Formula & Symmetry & System & Method & Result \\
\hline
(11-20) Ga₂PSb surface & R3m, #160 & d_slab = 6.2 Å & DFT (PBE) & avg. NN distance rNN 2.451 Å; slab thickness between the outermost nuclei 4.947 Å; smallest interatomic separation 2.348 Å \\
Bi & - & (11-20) film, about 14 Å thick, with Ge for the outermost Bi & DFT (PBE) & avg. NN distance rNN 2.800 Å; thickness d from the bottommost to the topmost atom 10.48 Å; dNN between a substituted site and the rest of the film 2.848 Å \\
HfC & - & (001)-oriented slab, thickness ≈ 12 Å, Zr substituted for the outermost Hf & DFT (PBEsol) & avg. NN distance rNN 2.272 Å; thickness d from the bottommost to the topmost atom 9.266 Å; dNN between a substituted site and the rest of the film 2.235 Å \\
Ni & Fm-3m & (001) surface, 10.4 Å film & DFT (PBEsol) & avg. NN distance rNN 2.419 Å; slab thickness between the outermost nuclei 8.547 Å; smallest interatomic separation 2.403 Å \\